Calculated properties

Formula, Case, Functional, Remark, Reaction energy for dissociation at 0 K [eV]
gas-phase bond cleavage in CoCl(CO)3⁻ yielding Co(CO)3 + Cl⁻, -, ωB97M-V//ωB97X-D3(BJ), not checked against measurements, 1.72
gas-phase dissociation CF3CHFCHF2⁻ (much stretched) → CHF2CFCF3⁻ + H, "parent molecule: 1,1,1,2,3,3-hexafluoropropane", ωB97M-V//ωB97X-D3(BJ), not checked against measurements, 1.99
the gas-phase dissociation SeO⁺ → Se⁺ + O, -, ωB97M-V//ωB97X-D3(BJ), not checked against measurements, 4.00
the gas-phase dissociation B(OEt)⁺ → B + OEt⁺ (rearranged), -, ωB97M-V//ωB97X-D3(BJ), not checked against measurements, 3.73
gas-phase dissociation nPrSH⁻ (in loosely held pieces) → C2H5 + CH2SH⁻, parent molecule: 1-propanethiol, ωB97M-V//ωB97X-D3(BJ), not checked against measurements; the ion is at best metastable, 2.27
removal of a neutral NH3 fragment from TiF3(NH3)⁺ in vacuum to leave TiF3⁺, -, ωB97M-V//ωB97X-D3(BJ), not checked against measurements, 3.18
reaction RhO⁻(g) → Rh(g) + O⁻(g), -, ωB97M-V//ωB97X-D3(BJ), "not checked against measurements; unsure, as CCSD(T) disagrees; may be wrong, to judge by measurements; a ground state's spin is unsure; an atom's spin-orbit lowering may be too small", 3.78
removal of one neutral hydrogen atom from gaseous AlH2(SiH3)⁻ to leave AlH(SiH3)⁻, -, ωB97M-V//ωB97X-D3(BJ), not checked against measurements, 2.70
gas-phase dissociation CHF=CH⁻ → CHF + CH⁻, parent molecule: 2-fluorovinyl radical, ωB97M-V//ωB97X-D3(BJ), not checked against measurements, 6.65
the gas-phase dissociation InMe(NMe3)⁺ → In(NMe3) + CH3⁺, -, ωB97M-V//ωB97X-D3(BJ), not checked against measurements, 5.67
gas-phase dissociation AlH2(SiMe3)⁺ → AlH2⁺ + SiMe3, -, ωB97M-V//ωB97X-D3(BJ), not checked against measurements, 2.00
gas-phase dissociation InMe(NH2)2⁻ → InMe(NH2)⁻ + NH2, -, ωB97M-V//ωB97X-D3(BJ), not checked against measurements; a structure keeps a stray imaginary mode, 1.96